First-principles data

* Ru (space group Fm-3m), in uniaxial strain normal to (111), lateral lattice held: r²SCAN (remark: run without spin, though a magnetic state lies lower at the highest stress) separation of the neighboring ruthenium atoms pulled apart most under tensile loading to 0% strain 2.676 Å, separation of the neighboring ruthenium atoms pulled apart most under tensile loading to 1.2% strain 2.698 Å, separation of the neighboring ruthenium atoms pulled apart most under tensile loading to 3% strain 2.730 Å